First-principles data

r²SCAN gives the (001) facet of monoclinic Ca₂NbN₃ in C2/c (5.3 Å thick) an ionization potential of 3.5 eV. r²SCAN predicts that neutral Vac_Pt (site 4 of 4) in tetragonal Mn₂Pt₉Sn in P4/mmm (calculated in a cell of 24 atoms) has a density of states within about 0.4 eV of the Fermi level of 0.634 states/eV per atom, a spin polarisation near the Fermi level of 15.97 %, a net spin moment of the cell of 18.44 μB and a largest spin moment on one atom of 4.198 μB. rSCAN gives neutral Vac_Ta (site 2 of 2) in orthorhombic Ta₃NbW₄ in Pmmm (calculated in a cell of 32 atoms) a density of states within about 0.4 eV of the Fermi level of 0.761 states/eV per atom. r2SCAN+D3(BJ)-ATM predicts that tetragonal MgZrIn₆ in P4/mmm has a density of states within about 0.4 eV of the Fermi level of 0.420 states/eV per atom. HISS gives Pb_In (site 3 of 4) in monoclinic AgIn₄Bi in Pm (25% Pb substitution) a density of states within about 0.4 eV of the Fermi level of 0.376 states/eV per atom. HSE03 predicts that the (110) facet of tetragonal In₃Te in P4/mmm (11.1 Å thick) (remark: doubtful) has a density of states within about 0.2 eV of the Fermi level of 0.304 states/eV per atom. PBEsol gives CsCl-type SmRh a density of states within about 0.2 eV of the Fermi level of 5.673 states/eV per atom, a mean Fermi velocity of 0.879 10⁵ m/s, a spin polarisation near the Fermi level of 89.97 % and a largest spin moment on one atom of 5.431 μB. WC predicts that hexagonal SrRu₂O₆ in P6₃/mcm (remark: doubtful: it includes the strain energy of another functional's geometry) has an energy of formation of -1.6 eV per atom. r2SCAN+rVV10+SOC predicts that Pb_In (site 3 of 3) in tetragonal Ba₂Mg₃In₄Al in P-4m2 (1/16 substitution) has a density of states within about 0.4 eV of the Fermi level of 0.395 states/eV per atom. rVV10 gives a neutral Se-on-Te antisite in Hf2Se3Te in Pm (24-atom cell, from the pure elements) a defect formation energy of -0.8 eV. PBEsol gives the (110) facet of cubic HfRuCoAl in F-43m (6.5 Å thick) a work function of 4.4 eV. PBEsol predicts that orthorhombic IrNi₅ in Amm2 has an energy of formation of 0.1 eV per atom.